First-principles data

atomic O adsorbed on amorphous HfO2 with 6.7 F per nm², θ = 0.84 nm⁻² by r2SCAN+rVV10 (remark: one small patch, and a learned potential made the glass; the surface is metastable, as it has a lower form; a bond of the surface opens) => length of the shortest adsorbate-to-surface O-Hf bond 2.15 Å, shortest adsorbate O–surface O bond length 1.47 Å